DFT results

With DFT-LDA, we obtain for a (010) slab of potassium sodium palladium sulfide (KNaPdS2) (Cmc21) (22.0 Å thick film) (remark: doubtful: it includes the strain energy of another functional's geometry) a surface energy γ of 0.56 J m-2. With HSE06 hybrid DFT, we obtain for the (010) surface of InAlPAs (Cm) (10.2 Å film) a surface energy γ of 0.71 J m-2. With SevenNet-l3i5 (machine-learned potential), we obtain for a (100) slab of Ti-Ta compound TiTa (P4/nmm) (11.4 Å thick film) a surface energy γ of 1.76 J m-2. With HSE06 hybrid DFT, we obtain for the (100) Ba2Cu3Se2O2 surface (I4/mmm) (4.0 Å thick film) (remark: doubtful: it includes the strain energy of another functional's geometry) a surface energy γ of 0.60 J m-2. Calculations on the (010) surface of PdGaF6 (P-1) (11.2 Å film) with r2SCAN+SOC (remark: doubtful: it includes the strain energy of another functional's geometry) yield a surface energy γ of 0.43 J m-2. With r2SCAN meta-GGA, we obtain for a (100) slab of K3VO4 (tripotassium vanadate) (I-42m) (11.1 Å thick film) a surface energy γ of 0.28 J m-2. With r2SCAN meta-GGA, we obtain for a (10-10) slab of Sc-Zn compound ScZn2 (P63/mmc) (4.5 Å thick film) a surface energy γ of 1.37 J m-2. Calculations on a (0001) slab of Ir-In compound Ir2In3 (P-3m1) (22.0 Å thick film) with HSE06 hybrid DFT (remark: doubtful: it includes the strain energy of another functional's geometry) yield a surface energy γ of 1.12 J m-2.